DFT results

PET-OMat-S (machine-learned potential) run on Ba-Mg-Cu compound BaMgCu (space group P4/nmm, tetragonal) finished: lowest ω_opt(Γ) (< 0 if imaginary) = 44.09 cm^-1
PBEsol run on radium lutetium molybdenum oxide (Ra2LuMoO6) (space group Fm-3m, cubic) finished: lowest ω_opt(Γ) (< 0 if imaginary) = 89.78 cm^-1
PBEsol run on cesium gold hydride (CsAuH3) (space group I4/mmm, tetragonal) finished: lowest ω_opt(Γ) (< 0 if imaginary) = 33.82 cm^-1
PET-OMat-S (machine-learned potential) run on scandium zirconium selenide (ScZrSe) (space group P4/nmm, tetragonal) finished: lowest ω_opt(Γ) (< 0 if imaginary) = 80.21 cm^-1
MACE-MPA-0 (machine-learned potential) run on scandium gallium aluminum nitride (Sc2GaAlN4) (space group C2/m, monoclinic) finished: lowest ω_opt(Γ) (< 0 if imaginary) = 119.4 cm^-1
PBEsol run on Zr-Fe-Pt compound Zr5FePt2 (space group Pbam, orthorhombic) finished: lowest ω_opt(Γ) (< 0 if imaginary) = 39.15 cm^-1
MACE-MPA-0 (machine-learned potential) run on WMoSiGe3 (space group Cm, monoclinic) finished: lowest ω_opt(Γ) (< 0 if imaginary) = 122.6 cm^-1
PBEsol run on Pb3SnO6 (space group R-3) finished: lowest ω_opt(Γ) (< 0 if imaginary) = 69.34 cm^-1
EAM (force field) run on Pt4AgCu5 (space group P4/mmm) finished: lowest ω_opt(Γ) (< 0 if imaginary) = 36.93 cm^-1
MACE-MPA-0 (machine-learned potential) run on Sc-Zr-Bi compound ScZrBi (space group P4/nmm, tetragonal) finished: lowest ω_opt(Γ) (< 0 if imaginary) = 57.71 cm^-1
SevenNet-l3i5 (machine-learned potential) run on La2GeS5 (space group Pbam, orthorhombic) finished: lowest ω_opt(Γ) (< 0 if imaginary) = -34.11 cm^-1
SevenNet-l3i5 (machine-learned potential) run on Rh-Ni compound Rh3Ni4 (space group I4/mmm, tetragonal) finished: lowest ω_opt(Γ) (< 0 if imaginary) = 82.16 cm^-1
PBEsol run on magnesium scandium manganese sulfide (Mg2Sc2MnS6) (space group C2/m, monoclinic) finished: lowest ω_opt(Γ) (< 0 if imaginary) = 91.29 cm^-1
MACE-MPA-0 (machine-learned potential) run on Ba3Au3Ag2 (space group Cmcm) finished: lowest ω_opt(Γ) (< 0 if imaginary) = 21.64 cm^-1
PBEsol run on vanadium silver sulfide (V4AgS8) (space group I-4m2, tetragonal) finished: lowest ω_opt(Γ) (< 0 if imaginary) = 85.91 cm^-1
PET-OMat-S (machine-learned potential) run on Ba-Sr-Pd-Al compound BaSrPdAl (space group R3m, rhombohedral) finished: lowest ω_opt(Γ) (< 0 if imaginary) = 48.72 cm^-1
PET-MAD-S 1.6 (machine-learned potential) run on Na6AsBi (space group P-6m2, hexagonal) finished: lowest ω_opt(Γ) (< 0 if imaginary) = 42.40 cm^-1
SevenNet-l3i5 (machine-learned potential) run on AuAg3In (space group R3m) finished: lowest ω_opt(Γ) (< 0 if imaginary) = 23.04 cm^-1
PET-OMAD-S (machine-learned potential) run on Pd-In-Ga compound Pd2InGa (space group P6_3/mmc, hexagonal) finished: lowest ω_opt(Γ) (< 0 if imaginary) = 65.45 cm^-1
PET-OMat-S (machine-learned potential) run on Rh-Cu compound Rh3Cu (space group I4/mmm, tetragonal) finished: lowest ω_opt(Γ) (< 0 if imaginary) = 98.65 cm^-1
PBEsol run on platinum gallium silicide (Pt2GaSi) (space group P2_1/m, monoclinic) finished: lowest ω_opt(Γ) (< 0 if imaginary) = 64.42 cm^-1
PBEsol run on Sr-Au-Zn-Ga compound SrAu2ZnGa (space group I-4m2, tetragonal) finished: lowest ω_opt(Γ) (< 0 if imaginary) = 54.81 cm^-1
LDA run on Y-Sc compound YSc4 (space group I4/m, tetragonal) finished: lowest ω_opt(Γ) (< 0 if imaginary) = 115.1 cm^-1
EAM (force field) run on Co-Cu-Al compound CoCuAl5 (space group R3m, rhombohedral) (remark: doubtful: it relaxed to a cell whose proportions differ from the given one's by over 8%) finished: lowest ω_opt(Γ) (< 0 if imaginary) = 50.88 cm^-1